DFT results

vdW-DF3-opt1 run on delafossite ScCuO2 (No. 166), biaxially strained by +1.5% in the (11-20) plane finished: E_strain = 5.329 meV per atom, average in-plane stress (tensile positive) = 4.961 GPa
PBEsol run on AlBP2 (No. 156), uniaxial strain ε = +1.5% along [1-100] finished: E_strain = 1.955 meV per atom, longitudinal stress in uniaxial tension (+) or compression (−) = 2.667 GPa
r2SCAN run on CdHg2Zn2Se5 (No. 160), biaxially strained by +1.2% in the (0001) plane finished: E_strain = 2.115 meV per atom, average in-plane stress (tensile positive) = 1.053 GPa
r2SCAN+D3(BJ) run on TiSn3S3Se5 (No. 156), uniaxial [1-100] strain of +1.6%, laterally clamped finished: E_strain = 2.296 meV per atom, longitudinal stress in uniaxial tension (+) or compression (−) = 1.875 GPa